optPBE-vdW predicts that antimony at the molybdenum position in MoN (molybdenum mononitride) [P3m1, No. 156] (substitution level 1/18) has a D(E) averaged from about 0.4 eV below to about 0.4 eV above EF of 0.546 states/eV per atom.